Computed values

gaseous Sn(NH2), name: amidotin by ωB97M-V//ωB97X-D3(BJ) => Sn 5p component of the MO emptied upon vertical ionization 96 %, root-mean-square (RMS) radius of the orbital from which the electron is removed in vertical ionization 1.9 Å